r2SCAN predicts that CaCu10In [Pmmm] has an electrons per atom (filled shells, Cu 3d) of 9.8, a band centre from the Fermi level (filled shells, Cu 3d) of -3.09 eV, an electrons per atom (filled shells, In 5s) of 1.4, a band centre from the Fermi level (filled shells, In 5s) of -5.52 eV, an electrons per atom (filled shells, In 5p) of 2.5 and a band centre from the Fermi level (filled shells, In 5p) of -3.59 eV.

r2SCAN gives orthorhombic V3CP [Pnma] an electrons per atom (filled shells, V 3d) of 4.0, a band centre from the Fermi level (filled shells, V 3d) of -2.73 eV, an electrons per atom (filled shells, C 2p) of 3.3, a band centre from the Fermi level (filled shells, C 2p) of -4.72 eV, an electrons per atom (filled shells, P 3p) of 3.7 and a band centre from the Fermi level (filled shells, P 3p) of -5.24 eV.

r2SCAN+rVV10 shifted to the HSE06 gap gives Li3VSe2S2 [Cmm2] an onset of direct absorption at 1 per μm of 3.08 eV, a calculated onset above band gap of 0.45 eV, an onset of direct absorption at 10 per μm of 3.16 eV, a direct absorption at 589 nm of 0.00 per μm and an efficiency of an ideal solar cell 0.5 μm thick by direct absorption of 3.2 %.

r2SCAN predicts that tetragonal Sc2ZrZnN [P4/mmm] has a unscreened plasma energy of free electrons of 3.18 eV, a least unscreened plasma energy over polarisations of 2.73 eV, a lowest plasmon of 9.03 eV, a sunlight absorbed by an opaque piece of 52 %, a daylight through a 10 nm film of 20 % and a width of hyperbolic range of 0.05 eV.

r2SCAN predicts that cubic Y2CuAg [Fm-3m] has a states at the Fermi level per eV per atom of its element (Y 4d) of 0.74, a states at the Fermi level per eV per atom of its element (Cu 3d) of 0.089 and a states at the Fermi level per eV per atom of its element (Ag 4d) of 0.057.

r2SCAN gives orthorhombic Ta11Ru [Immm] a formation energy of -0.10 eV per atom.

r2SCAN gives orthorhombic Y5ZrIr6 [Immm] a unscreened plasma energy of free electrons of 4.69 eV, a least unscreened plasma energy over polarisations of 3.72 eV, a lowest plasmon of 11.15 eV, a plasmonic quality −ε1/ε2 at 633 nm of 0.58, a sunlight absorbed by an opaque piece of 39 % and a daylight through a 10 nm film of 42 %.

r2SCAN predicts that cubic Ra2SrIrO6 [Fm-3m] has an energy above hull of 0.0 meV/atom, a cohesive energy of 5.16 eV/atom, a density of 8.49 g/cm³ and a formation energy with spin-orbit coupling of -2.273 eV/atom.

r2SCAN gives Zn4Ta2O9 [P-3c1] a distance to the next valence band of 0.00 eV.

r2SCAN predicts that tetragonal LaPd2Si2 [I4/mmm] has a plasma frequency of 5.24 eV, a rms Fermi velocity of 6.55 ×10⁵ m/s, a resistivity times mean free path of 12.1 ×10⁻¹⁶ Ω m², a lowest plasma frequency of 4.59 eV, a highest plasma frequency of 6.34 eV and a resistivity times mean free path along best axis of 8.61 ×10⁻¹⁶ Ω m².

r2SCAN gives Sr2AgIn4Al3 [P-4m2] a field gradient Vzz (Sr) of 1.91 ×10²¹ V/m², a field gradient's asymmetry (Sr) of 0.80, a quadrupole coupling size (Sr) of 14.1 MHz, a highest NQR line (Sr) of 2.22 MHz, a field gradient Vzz (Ag) of -3.71 ×10²¹ V/m² and a field gradient's asymmetry (Ag) of 0.00.

r2SCAN+rVV10 gives monoclinic C13H10N2O [P2_1] a volume of 8.9 Å³ per atom.